The etch step (*NH)SiF3 + H2O(g) → *NH2 + SiF3(OH)(g) (H2O breaking the last Si-N back bond) on α-cristobalite SiO2(101) with 4.9 single silanols per nm² (1.63 nm² cell) was studied in HSE06-D3(BJ)//r²SCAN+rVV10, where its computed pre-reaction bandgap of the thin slab with surface states equals 7.10 eV, its E_HOMO − E_vac of the slab before reaction equals -8.65 eV, its slab LUMO energy vs. vacuum before the reaction step equals -1.55 eV, its computed electronic band gap of the thin slab model at the end of the step, including surface states, with any evolved gas removed equals 6.16 eV, its position of the slab's highest occupied electronic level after the step and loss of any gaseous product (vacuum level set to zero) equals -7.46 eV and its lowest unoccupied eigenvalue of the reacted slab, referenced to the vacuum level, with no gas-phase products present equals -1.30 eV.
Within HSE06-D3(BJ)//r²SCAN+rVV10, the etch step (*Si)3Si• + CHF3(g) → (*Si)3SiF + CHF2(g) (the dangling bond taking F from CHF3) on Si(111):H (1 H per top Si) (1.15 nm² slab model) (remark: its k-points omit Γ, so the gap may be too wide) is found to have a computed pre-reaction bandgap of the thin slab with surface states of 1.50 eV, an E_HOMO − E_vac of the slab before reaction of -5.30 eV, a slab LUMO energy vs. vacuum before the reaction step of -3.79 eV, a computed energy gap E_g of the thin slab with its surface states at the transition state of 0.91 eV, a computed electronic band gap of the thin slab model at the end of the step, including surface states, with any evolved gas removed of 1.84 eV and a position of the slab's highest occupied electronic level after the step and loss of any gaseous product (vacuum level set to zero) of -5.50 eV.
Within HSE06-D3(BJ)//r²SCAN+rVV10, the etch step (*N)2(*NH)Si(OH) + HF(g) + H2O(g) → (*N)2SiF(OH)···*NH2 + H2O(g) (HF adding across the Si-N back bond (to *NH), with H2O as the proton's relay) on β-Si3N4(0001) with surface group densities of 6.0 nm⁻² for NH2 and 6.0 nm⁻² for NH (1.50 nm² slab model) is found to have a computed pre-reaction bandgap of the thin slab with surface states of 4.39 eV, an E_HOMO − E_vac of the slab before reaction of -5.08 eV, a slab LUMO energy vs. vacuum before the reaction step of -0.69 eV, a computed electronic band gap of the thin slab model at the end of the step, including surface states, with any evolved gas removed of 4.40 eV, a position of the slab's highest occupied electronic level after the step and loss of any gaseous product (vacuum level set to zero) of -5.23 eV and a lowest unoccupied eigenvalue of the reacted slab, referenced to the vacuum level, with no gas-phase products present of -0.83 eV.